First-principles data

Task: estimate the HSE06//r2SCAN+rVV10 result for the reaction O(g) → O(surface) on 4H-SiC(000-1) surface with every top C atom bearing one H, once 1.0 O/nm² have been adsorbed (0.98 nm² surface cell) (remark: r2SCAN+rVV10 missed its lab check on metals; a rebuilt layer, which a real surface needn't reach; on the hexagonally stacked one of this polytype's two terraces).
Answer: cumulative average reaction energy up to this coverage, starting from zero -4.27 eV

Q: What does RPBE//r2SCAN+rVV10 give for the reaction Br(g) → Br(surface) on Br-covered Si(111) at 1.3 Br atoms/nm², starting from the clean (2×2) reconstruction with adatoms and rest atoms (1.53 nm² surface cell) (remark: r2SCAN+rVV10 missed its lab check on metals)?
A: The cumulative average reaction energy up to this coverage, starting from zero is -3.02 eV.

Task: estimate the r2SCAN+rVV10 result for the reaction N(g) → N(surface) on TiSi2(C54)(001), rearranged from the bare surface, at 7.7 adsorbed N per nm² (1.57 nm² surface cell) (remark: not checked against measurements; a rebuilt layer, which a real surface needn't reach).
Answer: cumulative average reaction energy up to this coverage, starting from zero -6.45 eV

Q: What does RPBE//r2SCAN+rVV10 give for the reaction H2O(g) → O(surface) + H2(g) on Ge(100)-(2×1):Cl (one Cl per dimer atom) with 1.6 O per nm² adsorbed (1.28 nm² surface cell) (remark: r2SCAN+rVV10 missed its lab check on metals; a rebuilt layer, which a real surface needn't reach)?
A: The cumulative average reaction energy up to this coverage, starting from zero is 0.50 eV.

Task: estimate the HSE06//r2SCAN+rVV10 result for the reaction O(surface) + 1/2 S2(g) → S(surface) + 1/2 O2(g) on S-substituted MgO(100) (5.7 O per nm² replaced, starting from the bare surface) (1.41 nm² surface cell) (remark: not checked against measurements; a rebuilt layer, which a real surface needn't reach).
Answer: cumulative average reaction energy up to this coverage, starting from zero 2.26 eV

Q: What does r2SCAN+rVV10 give for the reaction I(g) → I(surface) on initially clean Ru(0001) after adsorption of 7.9 I atoms per nm² (0.76 nm² surface cell) (remark: this method missed its lab check)?
A: The cumulative average reaction energy up to this coverage, starting from zero is -2.90 eV.

Task: estimate the rev-vdW-DF2//r2SCAN+rVV10 result for the reaction 1/2 S2(g) → S(surface) on S-covered ZrN(100) at a coverage of 7.2 S atoms/nm², starting from the clean surface (0.84 nm² surface cell) (remark: not checked against measurements; a rebuilt layer, which a real surface needn't reach; the slab may be too thin).
Answer: cumulative average reaction energy up to this coverage, starting from zero -2.23 eV and average ΔE of reaction over the coverage range from 4.8 per nm² to the present coverage -2.47 eV

Q: What does RPBE//r2SCAN+rVV10 give for the reaction HF(g) → F(surface) + 1/2 H2(g) on initially bare Ag(100), after adsorbing 18.1 F per nm² (1.33 nm² cell) (remark: r2SCAN+rVV10 missed its lab check; a rebuilt layer, which a real surface needn't reach)?
A: The cumulative average reaction energy up to this coverage, starting from zero is 0.66 eV.

Task: estimate the rev-vdW-DF2//r2SCAN+rVV10 result for the reaction 1/2 Cl2(g) → Cl(surface) on (2×1) O/W(110) surface (1/2 ML O in 3-fold hollows) with an additional 7.1 adsorbed Cl per nm² (1.13 nm² surface cell) (remark: r2SCAN+rVV10 missed its lab check; a rebuilt layer, which a real surface needn't reach).
Answer: cumulative average reaction energy up to this coverage, starting from zero -1.94 eV and average ΔE of reaction over the coverage range from 3.5 per nm² to the present coverage -1.51 eV

Task: estimate the HSE06//r2SCAN+rVV10 result for the reaction OH(surface) + 1/2 Cl2(g) → Cl(surface) + 1/2 O2(g) + 1/2 H2(g) on rearranged form of hydroxylated tetragonal SrTiO3(001), SrO-ended, with OH that bridge two Sr and lattice OH, after replacing 3.3 OH per nm² by Cl (1.21 nm² cell) (remark: not checked against measurements).
Answer: cumulative average reaction energy up to this coverage, starting from zero 0.66 eV

Q: What does r2SCAN+rVV10 give for the reaction HF(g) → HF(surface, split or whole) on clean (110) surface of rutile-phase SnO2 following HF adsorption to a coverage of 1.6 molecules/nm² (1.29 nm² surface cell) (remark: not checked against measurements; sensitive to the slab's thickness)?
A: The cumulative average reaction energy up to this coverage, starting from zero is -2.32 eV and the average ΔE of reaction over the coverage range from 0.8 per nm² to the present coverage is -2.35 eV.

Task: estimate the HSE06//r2SCAN+rVV10 result for the reaction Cl(g) → Cl(surface) on Cl/Si0.5Ge0.5(100)-p(2×2) (buckled dimers) at 6.5 Cl nm⁻², from the clean surface (1.23 nm² surface cell) (remark: r2SCAN+rVV10 missed its lab check on metals; one random arrangement of the alloy).
Answer: cumulative average reaction energy up to this coverage, starting from zero -3.64 eV

Task: estimate the r2SCAN+rVV10 result for the reaction HF(g) → HF(surface, split or whole) on fluorinated anatase TiO2(101), with 5.2 terminal F and 5.2 bridging F per nm², after adsorbing 1.7 HF per nm² (1.16 nm² surface cell) (remark: not checked against measurements; a rebuilt layer, which a real surface needn't reach).
Answer: cumulative average reaction energy up to this coverage, starting from zero -0.59 eV and average ΔE of reaction over the coverage range from 0.9 per nm² to the present coverage -0.94 eV

Q: What does r2SCAN+rVV10 give for the reaction 1/2 Cl2(g) → Cl(surface) on initially bare β-Si3N4(10-10) surface at an adsorbed Cl coverage of 6.0 nm⁻² (1.32 nm² surface cell) (remark: not checked against measurements; a rebuilt layer, which a real surface needn't reach)?
A: The average ΔE of reaction over the coverage range from 4.5 per nm² to the present coverage is -1.05 eV.

Q: What does HSE06//r2SCAN+rVV10 give for the reaction O(surface) + 2 HBr(g) → 2 Br(surface) + H2O(g) on initially bare monoclinic WO3 (001) surface after exchanging 1.8 O nm⁻² for 2 Br apiece (1.08 nm² surface cell) (remark: not checked against measurements)?
A: The cumulative average reaction energy up to this coverage, starting from zero is -0.18 eV and the average ΔE of reaction over the coverage range from 0.9 per nm² to the present coverage is -0.41 eV.

Task: estimate the RPBE//r2SCAN+rVV10 result for the reaction H2O(g) → O(surface) + H2(g) on O-covered InP(110) at a coverage of 0.7 O atoms/nm², starting from the clean surface (1.47 nm² surface cell) (remark: r2SCAN+rVV10 missed its lab check on metals; this coverage is unstable against its neighbours, or a lower structure was missed).
Answer: cumulative average reaction energy up to this coverage, starting from zero 0.80 eV

Q: What does RPBE//r2SCAN+rVV10 give for the reaction O(surface) + 2 HBr(g) → 2 Br(surface) + H2O(g) on initially bare rutile GeO2(110), after replacing 2.8 O per nm² by 2 Br each (1.07 nm² cell) (remark: not checked against measurements; sensitive to the slab's thickness)?
A: The cumulative average reaction energy up to this coverage, starting from zero is -0.12 eV and the average ΔE of reaction over the coverage range from 1.9 per nm² to the present coverage is 0.45 eV.

Task: estimate the HSE06//r2SCAN+rVV10 result for the reaction HF(g) → HF(surface, split or whole) on HF-modified α-Al2O3(1-102) (8.2 molecules/nm² adsorbed on the bare surface) (1.22 nm² surface cell) (remark: not checked against measurements).
Answer: cumulative average reaction energy up to this coverage, starting from zero -1.93 eV and average ΔE of reaction over the coverage range from 6.6 per nm² to the present coverage -1.87 eV

Task: estimate the r2SCAN+rVV10 result for the reaction HF(g) → F(surface) + 1/2 H2(g) on initially bare cubic TaN(100), after adsorbing 5.2 F per nm² (0.77 nm² cell) (remark: not checked against measurements; r2SCAN+rVV10's magnetism here may be an artefact; the starting surface has a lower form).
Answer: cumulative average reaction energy up to this coverage, starting from zero -2.06 eV

Q: What does RPBE//r2SCAN+rVV10 give for the reaction Br(g) → Br(surface) on initially clean Nb(110) after adsorption of 1.1 Br atoms per nm² (0.92 nm² surface cell) (remark: r2SCAN+rVV10 missed its lab check)?
A: The cumulative average reaction energy up to this coverage, starting from zero is -3.84 eV.

Task: estimate the rev-vdW-DF2//r2SCAN+rVV10 result for the reaction 1/2 O2(g) → O(surface) on diamond(100)-(2×1), with one H on each dimer atom, after adsorbing 1.0 O per nm² (1.01 nm² surface cell) (remark: r2SCAN+rVV10 missed its lab check on metals; a rebuilt layer, which a real surface needn't reach).
Answer: cumulative average reaction energy up to this coverage, starting from zero -1.68 eV

Q: What does r2SCAN+rVV10 give for the reaction HF(g) → HF(surface, split or whole) on GaN(0001) with 75% of the surface Ga atoms terminated by NH2 and 25% by NH3, after adsorption of 1.9 HF/nm² (1.05 nm² surface cell) (remark: not checked against measurements; the polar slab has an unscreened field)?
A: The cumulative average reaction energy up to this coverage, starting from zero is -1.53 eV and the average ΔE of reaction over the coverage range from 1.0 per nm² to the present coverage is -1.43 eV.

Q: What does r2SCAN+rVV10 give for the reaction HI(g) → I(surface) + 1/2 H2(g) on initially clean Rh(100) after adsorption of 7.0 I atoms per nm² (1.15 nm² surface cell) (remark: this method missed its lab check; its electronic state is in doubt; r2SCAN+rVV10's magnetism here may be an artefact)?
A: The cumulative average reaction energy up to this coverage, starting from zero is -2.35 eV.

Q: What does r2SCAN+rVV10 give for the reaction Cl(g) → Cl(surface) on initially bare AlN(10-10), after adsorbing 13.0 Cl per nm² (0.93 nm² cell) (remark: not checked against measurements; a rebuilt layer, which a real surface needn't reach)?
A: The cumulative average reaction energy up to this coverage, starting from zero is -2.73 eV.

Q: What does RPBE//r2SCAN+rVV10 give for the reaction N(surface) + H2O(g) + 1/2 H2(g) → O(surface) + NH3(g) on O-substituted NbN(100) (2.6 N per nm² replaced, starting from the bare surface) (0.78 nm² surface cell) (remark: not checked against measurements; a rebuilt layer, which a real surface needn't reach)?
A: The cumulative average reaction energy up to this coverage, starting from zero is -0.42 eV and the average ΔE of reaction over the coverage range from 1.3 per nm² to the present coverage is -0.28 eV.